| Crystal | Symmetry | Case | Theory | Remark | Result |
|---|---|---|---|---|---|
| IrCu₇ | No. 225 | - | HSE | - | density of states within about 0.4 eV of the Fermi energy 0.313 states/eV per atom |
| ordered Sn₀.₃Si₀.₇ | No. 44 | N dopant on a Si site (site 1 of 7), 1/21 substitution | HSE | - | density of states within about 0.4 eV of the Fermi energy 0.128 states/eV per atom |
| ZrRhNiIn | F-43m | Cd substituting for In, 1 in 8 | LDA | - | density of states within about 0.4 eV of the Fermi energy 0.783 states/eV per atom |
| Ca3Pt4Ga4 | I-42m | neutral Ca vacancy (site 1 of 2), 33-atom cell | HSE | - | density of states within about 0.4 eV of the Fermi energy 0.328 states/eV per atom |
| Ru₇Ir₃ | No. 187 | Fe dopant on a Ru site (site 4 of 4), dopant: Fe, 14.3% | PBEsol+SOC | - | density of states within about 0.4 eV of the Fermi energy 0.974 states/eV per atom; net μ_spin per cell 2.096 μB; max. atomic spin moment ms 2.306 μB; magnitude of the largest atomic orbital magnetic moment 0.107 μB |
| Y₆RuIn₂ | No. 157 | - | HSE | doubtful: the cell's symmetry or starting geometry may have kept it from a lower structure | density of states within about 0.4 eV of the Fermi energy 0.890 states/eV per atom |
| La8AsSe4S3 | R-3m | Y substituting for La (next to 3 S and 3 Se), 1 in 16 | HSE | - | density of states within about 0.4 eV of the Fermi energy 0.380 states/eV per atom |
| La₈GeSe₄S₃ | No. 166 | neutral La vacancy (next to 3 S and 3 Se), simulation box of 32 atoms | GGA-PBEsol | - | density of states within about 0.4 eV of the Fermi energy 0.472 states/eV per atom |
| TaSn₂PtSe₈ | No. 6 | - | SOGGA | - | density of states within about 0.4 eV of the Fermi energy 0.256 states/eV per atom |
| Pt3TeSSe4 | P3m1 | neutral Te-on-Se antisite (site 4 of 4), 36-atom cell | rev-vdW-DF2 | - | density of states within about 0.4 eV of the Fermi energy 0.272 states/eV per atom |
| TiNiCu₄Al₂ | No. 47 | neutral antisite Ni on the Al sublattice (next to 2 Al, 8 Cu and 2 Ti), simulation box of 32 atoms | SCAN+rVV10 | - | density of states within about 0.4 eV of the Fermi energy 0.575 states/eV per atom |
| Hf₂Zr₂TaS₁₀ | No. 164 | neutral H at an interstitial site, simulation box of 45 atoms | optB88-vdW | - | density of states within about 0.4 eV of the Fermi energy 0.302 states/eV per atom |